DFT results

The reaction N-H* + B2H6 → N-B2H5* + H2 on amorphous Si<sub>3</sub>N<sub>4</sub> surface with 4.3 NH<sub>2</sub> nm⁻² and 4.3 NH nm⁻² (simulation cell cross-section 1.16 nm²) was studied in rev-vdW-DF2//r2SCAN+rVV10 (remark: r2SCAN+rVV10 missed its lab check on barriers; a higher saddle may lie on the way; its edge-sharing tetrahedra may be unusually reactive; one patch of a glass that a learned potential made; other bonds change too; the saddle may be that of another motion; the slab has a lower form), where its activation energy E<sub>a</sub> referenced to the adsorbed state equals 1.88 eV and its E<sub>TS</sub> − E(separated reactants) equals 1.51 eV.
Within HISS + one-dimensional multiphonon theory with HSE06 coupling, the Cr<sub>In</sub> defect in cubic In<sub>2</sub>O<sub>3</sub> (on In bonded to 6 O at 2.19 Å on average, magnetization 1 μB per cell at charge +2 and 2 μB per cell at charge +1) (remark: the carrier changes its orbital on the way; the host also self-traps holes; the repulsion is overstated; such values missed their lab check badly, and real capture can be far faster) is found to have a direct MPE hole capture cross section at room temperature (initial charge +1) of 1.8e-22 cm².
Within rev-vdW-DF2, CH<sub>3</sub>C(O)CHC(C)O adsorbed on the Si-terminated CoSi<sub>2</sub>(111) surface (remark: the surface itself rearranges) is found to have a closest C(ads)–Si(surf) contact of 1.83 angstrom, a closest C(ads)–Co(surf) contact of 2.01 angstrom, a closest O(ads)–Si(surf) contact of 1.72 angstrom, a maximum C-C bond length within the adsorbate of 1.49 angstrom and an internal C-O bond length of the adsorbate of 1.33 angstrom.
the gas-phase ion-pair formation e⁻ + AlCl2(OSiMe3) → AlCl2⁻ + OSiMe3⁺ (rearranged) + e⁻ was studied in B2GP-PLYP-D3(BJ)//ωB97X-D3(BJ) (remark: not checked against measurements), where its thermodynamic threshold energy at 0 K equals 9.44 eV.
Within scalar-relativistic Hartree-Fock, an isolated neutral Ni–Bi atom pair (lowest-lying state found, measured from the free-atom dissociation limit) (remark: not checked against measurements) is found to have an interaction energy at a separation of 0.35 Å of 8191.2 eV, an interaction energy at a separation of 0.4 Å of 5623.6 eV, an interaction energy at a separation of 0.45 Å of 3987.3 eV, an interaction energy at a separation of 0.5 Å of 2873.4 eV, an interaction energy at a separation of 0.6 Å of 1522.5 eV and an interaction energy at a separation of 0.7 Å of 853.9 eV.
the surface reaction CH<sub>3</sub>CHCHCCH_ads → CH<sub>3</sub>CCHCCH_ads + H_ads on single-crystal Mo(321) was studied in RPBE//rev-vdW-DF2 (remark: not checked against measurements), where its ΔE of reaction with adsorbates at infinite separation equals -0.76 eV.
Within HSE06 on r2SCAN geometries, shear displacement of 1/2[1-10] across the (110) slip plane in cubic InSb (F-43m, cubic) (remark: not checked against measurements; the cell has little or no gap) is found to have an unstable stacking fault energy γ<sub>usf</sub> with in-plane relaxation also allowed of 780 mJ/m².
Within B2GP-PLYP-D3(BJ)//ωB97X-D3(BJ), the reaction W(PF<sub>3</sub>)<sub>3</sub>(g) + e⁻ → W(PF<sub>3</sub>)<sub>2</sub>⁺(g) + PF<sub>3</sub>(g) + 2e⁻ (remark: not checked against measurements; a ground state's spin is unsure) is found to have a thermodynamic threshold energy at 0 K of 10.43 eV.
Within r2SCAN+rVV10, a free-standing (001) film of 8 cation layers cut from polar orthorhombic (Pca21) HfO2 (polar axis c, with 1 × (OH⁻ added on the positive face and H⁺ added on the negative face) per 26 Å² cell) (remark: not checked against measurements) is found to have a ⟨q<sub>Bader</sub>⟩ of cations in cation layer 7 (numbered from the surface that P points to) of 2.66 e and a ⟨q<sub>Bader</sub>⟩ of cations in cation layer 8 (numbered from the surface that P points to) of 2.62 e.
Al on Si's site next to interstitial O in 4H-SiC (P63mc) (4H polytype, charge 0, spin 1/2, on the quasi-cubic site of Si, about Cs symmetry, nucleus: O with 1 C at 1.37 Å, 1 Si at 1.67 Å and 1 Al at 1.86 Å, part of the defect, 1.37 Å from the atom with the most spin) was studied in r2SCAN on HSE06 geometries, where its C<sub>Q</sub>(¹⁷O) equals 7.99 MHz and its Voronoi atomic spin population ρ equals 0.081 electrons.
Mg at the Σ7 symmetric tilt GB with (321) boundary plane and [-111] rotation axis in fcc Cu (replacing copper 1.1 Å from the grain-boundary plane, one solute atom for every 0.96 nm²) was studied in r²SCAN (remark: this method missed its lab check), where its solute segregation energy, referenced to a substitutional site in bulk Cu (negative values favour segregation) equals -0.36 eV.
Within CCSD(T)//PBE0-D3(BJ), the gas-phase reaction AsH2 → AsH + H is found to have a bond dissociation enthalpy at 298 K of 287.8 kJ mol⁻¹.
Within B3LYP-D4/C-PCM, the aqueous cleavage of the Si-O bond of Si(OH)2-O in the ring Si(OH)2O(Si(OH)2O) (a cluster model of strained SiO2) by HF2⁻ (plus 3 explicit H2O, etchant conc. 1 M, proceeding associatively) (remark: this method missed its lab check) is found to have a Gibbs free energy increase at 25 °C between the two points that define the ωB97M-V barrier of 29.0 kJ mol⁻¹.
Within r2SCAN-D4//PBE0-D3(BJ), the gas-phase reaction InMe2(OtBu) → InMe2(OH) + Me2C=CH2 (remark: not checked against measurements) is found to have a reaction enthalpy change, ΔH<sub>rxn</sub> (298 K) of 61.0 kJ mol⁻¹.
Within ωB97M-V/C-PCM//B3LYP-D4, the aqueous cleavage of the Ge-Si bond of Ge(GeH3)(SiH3)(OH)-SiH3 (a cluster model of SiGe) by OH⁻ (3 further explicit waters, etchant at 1 mol/L, associative path) (remark: this method missed its lab check) is found to have a Gibbs free energy of association of the separated reactants into the reactant complex at 25 °C of 9.9 kJ mol⁻¹, a G<sub>rel</sub> of the Ge–O bond-forming, H-transfer transition state TS1 (25 °C, zero at separated reactants) of 29.7 kJ mol⁻¹, a G<sub>rel</sub> of the 1st intermediate (adduct, T = 25 °C, referenced to separated reactants) of 26.6 kJ mol⁻¹, a free energy of intermediate 2, with the bond cleaved and a new group on the centre, relative to the isolated reactants at 25 °C of 70.3 kJ mol⁻¹, a Gibbs free energy of TS3 (H transfer) relative to the separated reactants at 25 °C of 86.1 kJ mol⁻¹ and a ΔG of the product complex vs. separated reactants (25 °C) of 2.6 kJ mol⁻¹.
Within CCSD(T)//ωB97X-D3(BJ), the gas-phase ion-pair formation e⁻ + CCl2BrI → CClBrI⁺ + Cl⁻ + e⁻ (remark: not checked against measurements) is found to have a thermodynamic threshold energy at 0 K of 7.08 eV.
C<sub>Si</sub>-Va<sub>Si</sub> in low quartz (SiO<sub>2</sub>) (charge 0, C1 symmetry, local vibrational mode: the 4th highest of 5, in a phonon gap) was studied in r²SCAN (remark: its lab check passed, but had no case like this; may depend on the cell's size and k-points; may lie within the host's longitudinal optical band), where its harmonic vibrational frequency shift on substituting ¹³C for the defect's ¹²C equals -3.6 cm-1 and its harmonic wavenumber shift Δν on substituting ¹⁸O for ¹⁶O at the defect's oxygen site equals -8.5 cm-1.
gaseous CoH2 (name: cobalt dihydride) was studied in ωB97M-V without VV10//ωB97X-D3(BJ), where its electric dipole moment equals 0.01 D.
gaseous SiHFClBr⁺ (doublet, cation of: bromochlorofluorosilane) was studied in ωB97X-D3(BJ), where its r(Si-H) equals 1.456 angstrom, its r(Si-F) equals 1.554 angstrom, its r(Si-Cl) equals 2.030 angstrom, its r(Si-Br) equals 2.277 angstrom, its angle Br-Si-Cl equals 83 degrees and its angle Br-Si-F equals 110 degrees.
Va<sub>C</sub>-Va<sub>C</sub> in cubic diamond (C) (charge +1, spin 1/2, about Cs symmetry, nucleus: C with 3 C at 1.49 to 1.51 Å, 3.1 Å from the atom with the most spin) was studied in HSE (remark: may be spin-contaminated), where its ¹³C isotropic hyperfine parameter a<sub>iso</sub> equals -65.5 MHz, its dipolar part of the ¹³C hyperfine interaction, (A∥ − A<sub>iso</sub>)/2 equals -24.3 MHz, its Voronoi atomic spin population ρ equals -0.242 electrons, its l = 0 projected spin population in the atom's PAW sphere equals -0.014 electrons and its site-projected net spin of p character (PAW sphere) equals -0.139 electrons.
An H atom (neighbours Ga at 1.54 Å (which has 3 O); nearest O at 2.82 and 2.87 Å) at an O vacancy holding one H (charge -1; as H on metal; the missing O was bonded to 1 In, 1 Ga and 1 Zn; nearest metals Ga at 2.1 Å, Zn at 2.3 Å, Zn at 3.1 Å, In at 3.4 Å and Zn at 3.5 Å) in amorphous In-Ga-Zn oxide (In:Ga:Zn = 1:3:6) was studied in HSE06 on r2SCAN geometries (remark: such values missed their lab check, which had only other elements; a learned potential made the glass; it may ionize in a larger cell; metals trap two of the electrons, and in HSE06 such forms are almost never as stable as charge +1), where its ²H quadrupole coupling C_Q (eQV_zz/h) equals 0.078 MHz and its η (EFG) equals 0.02.
Within r²SCAN, silicon substituted for carbon near the interface of SiO<sub>2</sub> with the (11-20) face of 4H-SiC (0.3 Å into the 4H-SiC from interface 2, at a site bonded to 1 O + 3 Si, Fermi level at the VBM of 4H-SiC, against Si and graphite) (remark: one site in one model; not checked against measurements) is found to have an E^f (q = +1) of 0.33 eV and an E^f (q = 0) of 1.28 eV.
the gas-phase dissociative electron attachment e⁻ + MnCp2 → MnCp + Cp⁻ was studied in r2SCAN-D4//ωB97X-D3(BJ) (remark: not checked against measurements; a ground state's spin is unsure), where its thermodynamic threshold energy at 0 K equals 1.23 eV.
the O-site Cl dopant in amorphous InGaZnO (In/Ga/Zn = 3/2/1) (Fermi level at the conduction band edge, reference states ½Cl<sub>2</sub> and ½O<sub>2</sub>, oxygen site with original nearest neighbors Zn (2.01 Å) and In (2.04, 2.10 Å)) was studied in HSE (remark: a learned potential made the glass; not checked against measurements; one site in one model; the ion has left its site, so it's more like an interstitial near a neutral vacancy), where its defect formation energy E^f[X^q] for q = -1 equals 2.33 eV.